- Mg₂CdO₃ in C2/m, biaxially strained by +0.75% in the (100) plane: DFT-PBEsol V/N 10.8 Å3/atom